Compound & Space group & Functional & Result \\
\hline
tetragonal BaNiPdGe$_{2}$ & I-4m2 & r2SCAN meta-GGA & elastic stiffness constant C$_{44}$ 14.3 GPa \\
tetragonal Sc$_{2}$AuAl$_{2}$ & P4/mbm & r2SCAN meta-GGA & unsigned quadrupole coupling constant (QCC) of Au 93.8 MHz; highest Au NQR frequency 46.9 MHz \\